La2PtCuN in P4/mmm; DFT (r2SCAN); heat of formation -0.94 eV atom⁻¹
orthorhombic N3NbTa2 in Ima2; DFT (r2SCAN); heat of formation -1.35 eV atom⁻¹